compound & system & functional & remark & E$_{a}$ from the adsorbed state [eV] & ΔE‡ measured from the infinitely separated reactants [eV] & reverse reaction barrier relative to the adsorbed product state [eV] & overall reaction barrier, maximum energy rise from any state to a subsequent state, including product desorption [eV] \\
\hline
alpha-cristobalite SiO$_{2}$ (101) surface, single silanol coverage 4.9 /nm² & reaction O-Mn(C5H5)* + H2O → O-Mn(OH)* + CpH (co-reactant's ligand exchange; following O-H* + MnCp2 → O-Mn(C5H5)* + CpH; the grafted Mn is bonded to one O and one OH of the surface), in-plane supercell area 1.63 nm² & RPBE//r²SCAN+rVV10 & r2SCAN+rVV10 missed its lab check on barriers; a lower path may exist; the reference surface isn't in its lowest form; the reference surface relaxed to a lower form & 0.52 & 0.23 & 0.56 & 0.52 \\